Crystal  System  Theory  Remark  Direct NMP electron capture cross section, 300 K, charge state 0 [cm²]
4H-CSi  C(i)–Sc(Si) complex, on the quasi-cubic site of Si, net spin 1 μB at charge 0 and 0 μB at charge -1, in a metastable form at charge -1  r²SCAN + one-dimensional multiphonon theory with HSE06 coupling  such values missed their lab check badly, and real capture can be far faster  1.5e-15